Simulation summary

a free-standing (100) film of 6 cation layers cut from non-polar orthorhombic (Pbcn) HfO2, indexed on a 4.9 × 5.7 × 5.2 Å cell, with 1 × (O replaced by NH) on each face per 30 Å² cell; r2SCAN on r2SCAN+rVV10 geometries (remark: not checked against measurements); γ_surf (mean of both faces, relative to the crystal and free NH3 and H2O at 0 K) 2.85 J/m²; energy measured from bulk monoclinic (P21/c) and reservoirs of free NH3 and H2O at 0 K 973.5 meV per cation; E_rel of the parent crystal (reference: bulk monoclinic P21/c) 92.7 meV per cation; reaction energy relative to the bare film per O replaced by NH, with NH3 consumed and H2O released (negative if favorable) 1.362 eV
isolated slab with 2 metal-atom layers built from bulk non-polar Pbcn ZrO2 in the (111) orientation, 5.0 x 5.6 x 5.2 Å reference cell for hkl, uncovered surfaces; PBEsol on r2SCAN+rVV10 geometries (remark: not checked against measurements; the Pbcn crystal isn't quite a minimum; it may have no barrier to the lower form; only metastable); γ_surf (mean of both faces) 1.20 J/m²; E_rel (reference: bulk monoclinic P21/c) 1065.3 meV per cation; absolute value of the vacuum-level discontinuity across the film 0.00 eV
unsupported 3-cation-layer Hf0.5Zr0.5O2 (111) slab cleaved from the monoclinic P21/c phase, hafnium planes alternating with zirconium planes, each surface having 4 oxygen atom(s) per 49 Å² cell replaced with 2 fluorine atoms apiece; LDA on r2SCAN+rVV10 geometries (remark: not checked against measurements); γ_surf (mean of both faces, relative to the crystal and free HF and H2O at 0 K) -0.86 J/m²; energy measured from bulk monoclinic (P21/c) and reservoirs of free HF and H2O at 0 K -436.3 meV per cation; reaction energy relative to the bare film per O replaced by 2 F, consuming HF and releasing H2O (negative if favorable) -1.848 eV; absolute value of the vacuum-level discontinuity across the film 0.01 eV